First-principles data

formula, symmetry, system, theory, remark, result, observed
LaSi2TaO8(100) surface, #119, film 6.9 angstroms in thickness, SevenNet-0 (machine-learned potential), -, surface formation energy 0.4 J m-2, -
Si5C2Ge3(100) surface, #119, film 3.6 angstroms in thickness, DFT (PBE), -, surface formation energy 0.7 J m-2, -
BaSr3Sc2Nb2O12, #99, -, MACE-MPA-0 (machine-learned potential), -, average volume per atom 14 Å3/atom, -
Cu2SSe, #156, "Sb_Se (site 2 of 3), Sb doping level: 16.7%", DFT-LDA, -, density of electronic states g(E) within roughly 0.4 eV on either side of the Fermi level 0.326 states/eV per atom, -
YIn2AlO6, #146, -, r2SCAN meta-GGA, -, energy relative to the composition-weighted average of Y3AlO6 and In3AlO6 in their R3 forms 14.37 meV/atom, -
YNbO4 (yttrium niobate), #13, -, DFT (PBE), -, shortest interatomic distance 1.866 Å, -
LaSe, -, "(001) film, about 9 Å thick", LDA+SOC, -, density of electronic states g(E) within roughly 0.2 eV on either side of the Fermi level 0.514 states/eV per atom, -
Nb6AlSiC4, #187, -, r2SCAN meta-GGA, -, density of electronic states g(E) within roughly 0.4 eV on either side of the Fermi level 0.362 states/eV per atom, -
KNaLi2Se2, P4mm, "Br substituting for Se (site 1 of 2), 1 in 8", PW91, doubtful: it includes the strain energy of another functional's geometry, substitutional energy 1.0 eV, -
YAl4N5(100) surface, #12, film 17.4 angstroms in thickness, HSE06 hybrid DFT, -, ionization potential (IP) 5.8 eV, -
SnGe2SeTe2, #156, "neutral V_Te (6-fold site), supercell of 24 atoms", r2SCAN meta-GGA, -, average outward displacement of the defect's nearest neighbors -0.083 Å; max. displacement of host atoms 0.553 Å, -
Hf3GeO8, P-43m, "neutral Hf vacancy, 24-atom cell", WC, -, net spin magnetisation per cell 4 μB; maximum local spin moment 0.586 μB, -
Al4Se3S, P3m1, -, r2SCAN+D3(BJ), -, lattice constant a 3.697 Å; c 16.34 Å, -
SnGe5, #156, -, DFT (PBE), -, density of electronic states g(E) within roughly 0.4 eV on either side of the Fermi level 0.085 states/eV per atom, -
MnMoO4 (manganese molybdate), #13, "neutral Li_i, 24-atom supercell, referenced to the pure elements", DFT (PBE), not the ground state; doubtful: it includes the strain energy of another functional's geometry, defect formation energy -1.4 eV, -
SnMoSe4, P-6m2, "As substituting for Se (next to 3 Mo), 1 in 16", DFT (PBE), -, density of electronic states g(E) within roughly 0.4 eV on either side of the Fermi level 0.337 states/eV per atom, -
wurtzite CdS, P63mc, -, HSEsol, -, computed band-gap energy 2.0 eV, band gap = 2.42 eV (hexagonal)
MgZn4S4Se(11-20) surface, #160, film 7.8 angstroms in thickness, PBEsol+D3, -, conduction band minimum below the vacuum level 3.3 eV, -
W2SSe3, #156, "neutral V_Se (site 2 of 3), 24-atom supercell, referenced to the pure elements", PBE+D3(BJ), -, defect formation energy 3.1 eV, -
HgPBr, #8, "two-dimensional (2D) nanosheet, 2 layers thick", PBE+D3(BJ), -, average nearest-neighbor distance 2.380 Å; thickness t measured between outermost atomic centres 7.662 Å; average interlayer distance d 5.144 Å, -
Ta2NbW3, #6, -, DFT (PBE), -, lattice constant a 3.225 Å; length of lattice vector b 4.606 Å; c 7.050 Å; crystallographic density D_x 16.39 g/cm³; average nearest-neighbor distance 2.756 Å; Nb–neighbour distance averaged over the 8 closest atoms 2.810 Å, -
PbCl2-type barium fluoride(001) surface, -, film 16.0 angstroms in thickness, DFT (PBE), -, average nearest-neighbor distance 2.610 Å; vertical distance between the film's topmost and bottommost nuclei 14.41 Å; shortest interatomic distance 2.556 Å, -
InAlAsSb, #31, -, DFT (PBEsol), -, computed band-gap energy 0.2 eV, -
Ti2NF2Br, #47, "Te_Br, Te doping level: 25%", DFT (PBEsol), -, density of electronic states g(E) within roughly 0.4 eV on either side of the Fermi level 0.353 states/eV per atom, -
Ge5Si(11-20) surface, #156, "hydrogen-terminated film, 8.1 Å thick", RPBE, -, ionization potential (IP) 4.5 eV, -
InGa2PAs2, #156, "Mg_Ga (next to 1 As and 3 P), sublattice concentration 1/8", DFT (PBE), -, substitutional energy 0.0 eV, -
Pb4TeSSe2, #139, -, LAK, -, hole effective mass m_h* harmonically averaged over directions 0.159 m_e, -
alpha-quartz germanium dioxide(0001) surface, #154, film 9.4 angstroms in thickness, HSE06@PBE, -, conduction band minimum below the vacuum level 4.6 eV, -
GeP (germanium phosphide), -, "As_Ge (site 3 of 3) in a sheet, sublattice concentration 1/18", DFT (PBEsol), -, ionization potential (IP) 4.3 eV, -
HfO2 (hafnium oxide), #164, "neutral Hf_i, 27-atom simulation cell, O-rich chemical potentials", r2SCAN+rVV10, doubtful: it includes the strain energy of another functional's geometry, defect formation energy 11.5 eV, -
HfZrC2(10-10) surface, #166, film 3.8 angstroms in thickness, DFT (PBE), -, ionization potential (IP) 3.3 eV, -
Sn2CGe, #160, -, RPBE, doubtful: it includes the strain energy of another functional's geometry, ΔH_f 0.6 eV per atom, -